Simulation summary

r2SCAN predicts that an O atom (bonded to 1 In, 1 Ga and 1 Zn at 1.86 to 2.20 Å) in amorphous InGaZnO4 of low density (4.75 g/cm³) (defect-free, quenched sample 8) (remark: such values missed their lab check; a learned potential made the glass) has a ¹⁷O QCC (C_Q) of 4.49 MHz and an asymmetry ηQ of the quadrupole coupling tensor of 0.39. HSE06 on r²SCAN geometries gives an O atom (bonded to 1 In, 1 Ga and 1 Zn; 3.29 Å from the defect) at interstitial H (charge -1; as H on metal; nearest metals In at 1.7 Å, Zn at 2.3 Å, Ga at 3.0 Å, In at 3.4 Å and In at 3.4 Å) in amorphous phase of In-Ga-Zn-O with 2:1:1 cation stoichiometry (remark: such values missed their lab check; a learned potential made the glass; usually not the lowest form at this charge) a ¹⁷O QCC (C_Q) of 5.42 MHz. LAK on r²SCAN geometries gives an O atom (bonded to 1 In and 3 Zn at 1.91 to 2.22 Å) in amorphous phase of In-Ga-Zn-O with 3:1:2 cation stoichiometry (melt-quench model no. 6, without defects) (remark: such values missed their lab check; a learned potential made the glass) a ¹⁷O QCC (C_Q) of 4.18 MHz. r2SCAN predicts that an O atom (bonded to 1 In and 3 Zn; 3.08 Å from the defect) at interstitial H (charge +1; as a hydroxyl; nearest metals Zn at 2.3 Å, Ga at 2.5 Å, Zn at 2.5 Å, In at 2.6 Å and Zn at 2.9 Å) in amorphous phase of In-Ga-Zn-O with 1:1:4 cation stoichiometry (remark: such values missed their lab check; a learned potential made the glass; includes a lasting rearrangement of the glass) has a ¹⁷O QCC (C_Q) of -3.11 MHz and an asymmetry ηQ of the quadrupole coupling tensor of 0.53. r2SCAN predicts that an O atom (of a hydroxyl; neighbours Ga at 1.85 Å (which has 4 O), In at 2.16 Å (4 O); H at 1.007 Å; 1.01 Å from the defect) at an O vacancy holding two H (charge +2; as one H on metal and a hydroxyl; the missing O was bonded to 2 In, 1 Ga and 1 Zn; nearest metals In at 1.6 Å, Ga at 2.4 Å, In at 2.5 Å, Zn at 2.8 Å and In at 3.7 Å) in amorphous phase of In-Ga-Zn-O with 4:1:1 cation stoichiometry (remark: such values missed their lab check; a learned potential made the glass) has a ¹⁷O QCC (C_Q) of 5.52 MHz and an asymmetry ηQ of the quadrupole coupling tensor of 0.61. r2SCAN gives an O atom (bonded to 3 Ga and 1 Zn; to 2 Ga and 1 Zn without the defect; 3.00 Å from the defect) at interstitial H (charge -1; as H on metal; nearest metals Zn at 1.6 Å, Ga at 2.4 Å, Zn at 2.8 Å, Zn at 2.9 Å and Zn at 3.0 Å) in amorphous In-Ga-Zn oxide (In:Ga:Zn = 1:3:6) (remark: such values missed their lab check; a learned potential made the glass; usually not the lowest form at this charge) a ¹⁷O QCC (C_Q) of -2.89 MHz and an asymmetry ηQ of the quadrupole coupling tensor of 0.76. LAK on r²SCAN geometries predicts that an O atom (bonded to 2 In and 1 Ga; 2.77 Å from the defect) at interstitial H (charge -1; as H on metal; nearest metals Ga at 1.6 Å, Ga at 2.5 Å, Ga at 2.5 Å, In at 2.9 Å and Ga at 3.2 Å) in amorphous indium gallium oxide with an atomic In:Ga ratio of 1:1 (remark: such values missed their lab check; a learned potential made the glass; usually not the lowest form at this charge) has a ¹⁷O QCC (C_Q) of 5.27 MHz. HSE06 on r²SCAN geometries predicts that an O atom (bonded to 1 In, 1 Ga and 2 Zn at 1.94 to 2.15 Å) in amorphous phase of In-Ga-Zn-O with 3:1:1 cation stoichiometry (melt-quench model no. 1, without defects) (remark: such values missed their lab check; a learned potential made the glass) has a ¹⁷O QCC (C_Q) of -3.16 MHz.